Compound, Space group, Theory, Average volume per atom [A^3/atom]
LaZnSi, P63/mmc, DFT-PBEsol, 22
Ta2Co3Cu, R-3m, DFT-PBEsol, 12